First-principles data

Within DFT-r2SCAN, the (001) surface of CuMg2O3 in C2/m (ending in Mg over O) is found to have a surface energy of 1.09 J/m².